Simulation summary

Calculations on an unsupported 2-cation-layer Hf0.5Zr0.5O2 (110) slab cleaved from the tetragonal P42/nmc phase (Miller indices refer to a 3.6 × 3.6 × 5.2 Å cell, alternating Hf and Zr planes, clean surfaces, symmetry-constrained) with r2SCAN+rVV10 (remark: not checked against measurements; keeps its phase only while its symmetry is held) yield an ECN of cation layer 1 from each surface, averaged over the two sides of 4.8.